| Crystal | Space group | Method | Separation of the two highest valence bands in the VBM spin channel [eV] |
|---|---|---|---|
| Sr2MnZrS5 | Cmc21 | DFT (r2SCAN) | 0.00 |
| MnCsBr2Cl | P4/mmm, no. 123 | r2SCAN+U+rVV10 | 0.02 |
| IrLa6O12 | R-3, no. 148 | DFT (r2SCAN) | 0.00 |
| Ti2MnO5 | Cmcm, no. 63 | r2SCAN+U | 0.00 |
| Cr2ZnO6 | C2/m, no. 12 | r2SCAN+U | 0.25 |
| HgK2F5 | C2/c, no. 15 | DFT (r2SCAN) | 0.21 |
| RhNiSr2O6 | Fm-3m, no. 225 | r2SCAN+U | 0.00 |
| OsKBr6 | C2/c, no. 15 | r2SCAN+rVV10 | 0.00 |
| BaMn2P2O8 | I4_1/acd, no. 142 | r2SCAN+U | 0.07 |
| Na2PuGeSe4 | P2/m | r2SCAN+rVV10 | 0.01 |
| MnZnF4 | P2_1/c, no. 14 | r2SCAN+U | 0.00 |
| PuRb2Br4Cl2 | C2/m, no. 12 | r2SCAN+rVV10 | 0.06 |